Calculated properties

Crystal & Space group & observed & Method & Remark & Formation enthalpy [eV per atom] \\
\hline
Cu1 P1 Zr3 & Cmcm & - & HSE06 & - & -0.68 \\
La2Pd4Pt2In & C2/m & - & PET-OMat-S (machine-learned potential) & - & -0.80 \\
Mg1 N1 Se3 & R-3 & - & LDA & - & -0.16 \\
PbWS2Se2 & C2/m & - & r2SCAN+rVV10 & - & -0.37 \\
Bi2Sb4Se9 & P-1 & - & r2SCAN+D3(BJ) & - & -0.33 \\
TiNb3C4 & Pmm2 & - & PET-OMat-S (machine-learned potential) & - & -0.27 \\
Ga2SnGeO7 & Cm & - & PBEsol & - & -1.77 \\
Al1 N4 Sc2 Y1 & Cmm2 & - & HSE06 & - & -1.70 \\
Al1 La12 Sn3 & P4/mmm & - & r²SCAN & - & -0.48 \\
Au6In2Sn & C2/m & - & BEEF-vdW & - & -0.10 \\
Al1 In1 S2 & C2/c & - & r²SCAN & - & -0.97 \\
In8Al2AsPSb8 & C222 & - & PBEsol & - & -0.09 \\
Ni1 Ti1 & P4/nmm & Ni1 Ti1 (CsCl type, Pm-3m): formation enthalpy = -15.9 kcal/mol (298 K) & r2SCAN+rVV10 & - & -0.28 \\
Au3 Nb1 S2 Se2 & Cmm2 & - & PET-OMat-S (machine-learned potential) & - & -0.35 \\
Co2 Hf3 Ni2 Si5 & Pmm2 & - & MACE-MPA-0 (machine-learned potential) & - & -0.63 \\
Ca3Ta2O3S4 & P63 & - & vdW-DF-cx & doubtful: it includes the strain energy of another functional's geometry & -2.25 \\
WRh2Ga & I4/mmm & - & r²SCAN & - & -0.28 \\
S2 Se4 Sn1 Ti2 & P3m1 & - & rev-vdW-DF2 & - & -0.93 \\
Ba1 Ir1 Rh1 Sn2 & I-4m2 & - & mBEEF & doubtful: it includes the strain energy of another functional's geometry & -0.57 \\
Rb2NaAuH6 & I4/mmm & - & LDA & doubtful: it includes the strain energy of another functional's geometry & -0.23 \\
Fe1 Mo4 W5 & P4/mmm & - & PBEsol & - & 0.04 \\
Fe7Pt & P4/mmm & - & WC & - & -0.03 \\
W4Ge3Si5 & Cm & - & LDA & doubtful: it includes the strain energy of another functional's geometry & -0.26 \\
Hf5 Mn1 Rh4 & P4/mmm & - & PET-OMat-S (machine-learned potential) & - & -0.75 \\